Computed values

MACE-MPA-0+D3(BJ) (machine-learned potential) gives Sr3TiSiO7 [I4mm] a formation energy of -3.20 eV/atom.
MACE-MPA-0 (machine-learned potential) gives Ti₄Pd [I4/mmm] a formation energy of -0.25 eV/atom.
HSE06 gives ScIrRu₂ [P4/mmm] (remark: doubtful: it includes the strain energy of another functional's geometry) a formation energy of -0.28 eV/atom.
HSE06 predicts that SrCrO₂ [P4/mmm] (remark: not the ground state; doubtful: it includes the strain energy of another functional's geometry) has a formation energy of -2.36 eV/atom.
PET-OMat-S+D3(BJ) (machine-learned potential) predicts that BaVI₄ [P2/m] has a formation energy of -1.31 eV/atom.
LDA predicts that Li₇Cu [Pmmm] (remark: doubtful: it includes the strain energy of another functional's geometry) has a formation energy of 0.03 eV/atom.
PET-OMat-S (machine-learned potential) gives CoPtAs [P4/nmm] a formation energy of -0.17 eV/atom.
HSE06 predicts that Sn₄Si₇C [Pm] (remark: doubtful: it includes the strain energy of another functional's geometry) has a formation energy of 0.36 eV/atom.
TM gives Nb₃Ru₆Ti₂Al [Immm] (remark: doubtful: it includes the strain energy of another functional's geometry) a formation energy of -0.54 eV/atom.
AM05 gives Ti₂MoRh [Fm-3m] (remark: doubtful: it includes the strain energy of another functional's geometry) a formation energy of -0.51 eV/atom.
PBEsol predicts that Hg5S3Se2 [Cm] has a formation energy of -0.18 eV/atom.
PET-OMat-S (machine-learned potential) predicts that Mn4GaAlN2 [P-6m2] has a formation energy of -0.35 eV/atom.
rMS-RPBEl predicts that Ba₄Mg₃Cu [P4/mmm] has a formation energy of 0.02 eV/atom.
PBEsol gives VRuCoAl [P4mm] a formation energy of -0.46 eV/atom.
LDA gives ZrCoGa₂ [Cmcm] (remark: doubtful: it includes the strain energy of another functional's geometry) a formation energy of -0.62 eV/atom.
PBEsol predicts that Hf₃Nb₃Ge₂Si [P-62m] has a formation energy of -0.53 eV/atom.
SevenNet-0 (machine-learned potential) gives La₂SnO [P4/nmm] a formation energy of -1.94 eV/atom.
r2SCAN predicts that Rb2CuRhF6 [Fm-3m] has a formation energy of -2.29 eV/atom.
r2SCAN gives In₅GaAlP₇ [R3m] a formation energy of -0.42 eV/atom.
HSE06 predicts that Nb₃Ru₄Sn [R-3m] has a formation energy of -0.38 eV/atom.
rev-vdW-DF2 predicts that Ni₆SiC₂F₆ [P-31m] has a formation energy of -0.78 eV/atom.
vdW-DF2 gives Mo₅CoPd₃Pt [Pmm2] (remark: doubtful: it includes the strain energy of another functional's geometry) a formation energy of 0.13 eV/atom.
rMS-RPBEl predicts that MgHg₃TeSe₃ [Cm] (remark: doubtful: it includes the strain energy of another functional's geometry) has a formation energy of -0.40 eV/atom.
LDA predicts that As₂S₂Se [R-3m] has a formation energy of -0.20 eV/atom.